DFT results

InGa2Al3Sb6 in P3m1, #156, +2% equibiaxial strain in (11-20) | HSE06 | theoretical direct gap Eg,dir: 0.505 eV | strain energy: 8.347 meV per atom | average in-plane stress (tensile positive): 2.169 GPa